PBEsol on HSE06 geometries gives Sr on Hf's site next to Ta on Hf's site in monoclinic HfO2 (space group P21/c) (charge 0, spin 1/2, about C1 symmetry, nucleus: Hf with 7 O at 2.03 to 2.27 Å, 3.89 Å from the atom with the most spin) (remark: the isotropic part lacks core polarization) an isotropic hyperfine coupling constant of ¹⁷⁷Hf of 3.20 MHz and a ¹⁷⁷Hf anisotropic hyperfine parameter b (A∥ = a + 2b) of 3.50 MHz.
r2SCAN on HSE06 geometries gives an aluminum vacancy adjacent to a hafnium-on-aluminum substitution in alpha-Al2O3 (charge +2, spin 2, about C1 symmetry, nucleus: Hf with 6 O at 1.93 to 2.22 Å, part of the defect, 4.4 Å from the atom with the most spin) (remark: the ground state is unsure; the isotropic part lacks core polarization) an isotropic hyperfine coupling constant of ¹⁷⁷Hf of -0.53 MHz and a ¹⁷⁷Hf anisotropic hyperfine parameter b (A∥ = a + 2b) of 0.13 MHz.
HSE06 hybrid DFT gives an yttrium-on-hafnium substitution adjacent to a tungsten-on-hafnium substitution in ordered Hf0.5Zr0.5O2 (space group Pc) (polar orthorhombic phase, Hf and Zr in alternate (001) planes, charge 0, spin 1/2, about C1 symmetry, nucleus: Hf with 7 O at 2.08 to 2.22 Å, 3.75 Å from the atom with the most spin) (remark: hardly checked against measurements for such a metal; the isotropic part lacks core polarization) an isotropic hyperfine coupling constant of ¹⁷⁷Hf of 1.62 MHz and a ¹⁷⁷Hf anisotropic hyperfine parameter b (A∥ = a + 2b) of 0.25 MHz.
r2SCAN on HSE06 geometries gives a titanium-on-hafnium substitution adjacent to a nitrogen-on-oxygen substitution in hafnon (HfSiO4) (charge 0, spin 1/2, about Cs symmetry, nucleus: Hf with 7 O at 2.10 to 2.28 Å and 1 N at 2.31 Å, 2.31 Å from the atom with the most spin) (remark: the isotropic part lacks core polarization) an isotropic hyperfine coupling constant of ¹⁷⁷Hf of -16.8 MHz and a ¹⁷⁷Hf anisotropic hyperfine parameter b (A∥ = a + 2b) of -0.58 MHz.
r2SCAN on HSE06 geometries predicts that a hafnium-on-silicon substitution adjacent to a hafnium-on-silicon substitution in alpha-quartz SiO2 (space group P3221) (charge -1, spin 1/2, about C1 symmetry, nucleus: Hf with 4 O at 1.95 to 1.98 Å, part of the defect and with the most spin) (remark: hardly checked against measurements for such a metal; the orbital term is left out, and may be large; the isotropic part lacks core polarization) has an isotropic hyperfine coupling constant of ¹⁷⁷Hf of 370 MHz and a ¹⁷⁷Hf anisotropic hyperfine parameter b (A∥ = a + 2b) of 10.3 MHz.
HSE06 hybrid DFT predicts that a hafnium-on-zirconium substitution adjacent to a germanium-on-zirconium substitution in m-ZrO2 (charge -1, spin 1/2, about C1 symmetry, nucleus: Hf with 7 O at 2.04 to 2.27 Å, part of the defect, 3.06 Å from the atom with the most spin) (remark: this charge is never the stable one; the isotropic part lacks core polarization) has an isotropic hyperfine coupling constant of ¹⁷⁷Hf of 2.35 MHz and a ¹⁷⁷Hf anisotropic hyperfine parameter b (A∥ = a + 2b) of 0.40 MHz.
r2SCAN on HSE06 geometries predicts that Hf on Mg's site in MgO (space group Fm-3m) (charge 0, spin 1, about C2h symmetry, nucleus: Hf with 6 O at 2.19 to 2.22 Å, part of the defect and with the most spin) (remark: hardly checked against measurements for such a metal; the orbital term is left out, and may be large; the isotropic part lacks core polarization) has an isotropic hyperfine coupling constant of ¹⁷⁷Hf of 25.7 MHz and a ¹⁷⁷Hf anisotropic hyperfine parameter b (A∥ = a + 2b) of 2.77 MHz.
r2SCAN on HSE06 geometries predicts that a hafnium-on-yttrium substitution in C-type Y2O3 (charge 0, spin 1/2, on the Y site with 6 O at a mean 2.28 Å, about C1 symmetry, nucleus: Hf with 6 O at 2.06 to 2.14 Å, part of the defect, 3.5 Å from the atom with the most spin) (remark: hardly checked against measurements for such a metal; the isotropic part lacks core polarization) has an isotropic hyperfine coupling constant of ¹⁷⁷Hf of 18.5 MHz and a ¹⁷⁷Hf anisotropic hyperfine parameter b (A∥ = a + 2b) of 0.22 MHz.